Simulation summary

When Rb2CdPdF6 (Fm-3m, #225) is calculated with r2SCAN, the ΔEf is -2.4 eV per atom.